Sc$_{4}$TeSe$_{3}$ in Pm-3m / PET-OMat-S (machine-learned potential) (remark: doubtful: the cell and its end members may not have kept one structure) / ΔE$_{mix}$ vs. Fm-3m ScSe and Fm-3m ScTe 46.90 meV/atom